First-principles data

Q: What does r²SCAN+rVV10 give for the reaction B2H6(g) → BH3* + BH3(g) (dissociative adsorption) at the two atoms of one dimer (bare Si and bare Si) on otherwise chlorine-covered silicon (001)-(2×1) surface (2.36 nm² simulation cell) (remark: the saddle covers only part of the step)?
A: The R(B-Si) in the transition-state geometry, new bond is 2.35 Å, the TS bond length of the B–B bond that is cleaved is 1.81 Å, the TS bond length of the shorter of the two B–H bonds that are cleaved is 1.33 Å, the TS bond length of the longer of the two B–H bonds that are cleaved is 1.56 Å and the lower bound on the imaginary frequency of the transition state is 249 cm^-1.